Computed values

According to transition-state theory on rev-vdW-DF2//r2SCAN+rVV10, the reaction O2 → O* + O* (dissociative adsorption) on pristine Cu(111) surface (A = 0.88 nm² per surface cell) (remark: r2SCAN+rVV10 missed its lab check on barriers) has a base-10 logarithm of the rate constant (s⁻¹) at 100 °C, with the adsorbed state as the initial state of 11.9.
According to transition-state theory on HSE06-D3(BJ)//r2SCAN+rVV10 with a ωB97M-V cluster correction, the etch step (*O)2SiF2 + HF(g) + MeOH(g) → (*O)SiF3 + *OH + CH3OH(g) (HF breaking the Si-O back bond, with MeOH as the proton's relay) on α-quartz SiO$_2$(0001) surface with 9.7 geminal OH groups per nm² (simulation cell of 1.44 nm²) (remark: r2SCAN+rVV10 missed its lab check on barriers; a higher saddle may lie on the way; a lower path may exist; this method's largest rise lies between other states) has a log10 of the forward rate constant (s⁻¹) at 25 °C, starting from the adsorbed reactant of -17.1, a log10 of the forward rate constant (s⁻¹) at 250 °C, starting from the adsorbed reactant of -4.9 and a log10 of the forward rate constant (s⁻¹) at 600 °C, starting from the adsorbed reactant of 1.6.
According to transition-state theory on r2SCAN+rVV10, the reaction Cr(CO)6 → Cr(CO)5* + CO (neutral ligand's displacement) on hydroxylated m-HfO$_2$(-111) with 2.3 terminal and 2.3 bridging OH groups per nm² (A = 1.31 nm² per surface cell) (remark: not checked against measurements; a more strongly bound state lies off this path; the barrier may be largely the molecule's release from another site) has a base-10 logarithm of the rate constant (s⁻¹) at 100 °C, with the adsorbed state as the initial state of -6.9, a base-10 logarithm of the rate constant (s⁻¹) at 200 °C, with the adsorbed state as the initial state of -2.5, a base-10 logarithm of the rate constant (s⁻¹) at 300 °C, with the adsorbed state as the initial state of 0.4 and a base-10 logarithm of the rate constant (s⁻¹) at 400 °C, with the adsorbed state as the initial state of 2.4.
According to transition-state theory on HSE06-D3(BJ)//r2SCAN+rVV10 with a ωB97M-V cluster correction, the reaction CH3* + H* → CH4(g) (recombinative desorption) at facing atoms of two dimer rows (Ge-CH3 and Ge-H) on otherwise H-covered Ge(001)-2×1 (2.56 nm² cell) (remark: r2SCAN+rVV10 missed its lab check on barriers) has a common logarithm of the reaction rate constant over the barrier (s⁻¹) at T = 300 °C of -12.4, a common logarithm of the reaction rate constant over the barrier (s⁻¹) at T = 400 °C of -8.6 and a common logarithm of the reaction rate constant over the barrier (s⁻¹) at T = 500 °C of -5.8.